Q: What does DFT-r2SCAN give for Ni<sub>2</sub>TaMg (Fm-3m, cubic)?
A: The density ρ is 9.733 g/cc, the average nearest-neighbor distance ⟨d<sub>NN</sub>⟩ is 2.615 Å, the lattice parameter a is 6.038 Å and the average distance from the Ni site to its 8 nearest neighbors is 2.615 Å.

Q: What does DFT-PBEsol give for WZrO4 (Imm2)?
A: The density ρ is 4.729 g/cc, the average nearest-neighbor distance ⟨d<sub>NN</sub>⟩ is 1.923 Å, the lattice parameter a is 3.966 Å, the cell parameter along the b axis is 6.416 Å, the c-axis length is 9.358 Å and the average distance from the Zr site to its 5 nearest neighbors is 2.042 Å.

Task: estimate the DFT-HSE06 result for Rb<sub>5</sub>KO<sub>2</sub>Te (P4/mmm, tetragonal).
Answer: density ρ 3.008 g/cc, average nearest-neighbor distance ⟨d<sub>NN</sub>⟩ 2.865 Å, lattice parameter a 5.519 Å, c-axis length 11.35 Å and average distance from the K site to its 2 nearest neighbors 2.529 Å

Task: estimate the DFT-r2SCAN result for Al<sub>5</sub>Nb<sub>3</sub> (Cmmm, orthorhombic).
Answer: density ρ 5.283 g/cc, average nearest-neighbor distance ⟨d<sub>NN</sub>⟩ 2.745 Å, lattice parameter a 8.140 Å, cell parameter along the b axis 8.465 Å, c-axis length 3.773 Å and average distance from the Nb site to its 12 nearest neighbors 2.855 Å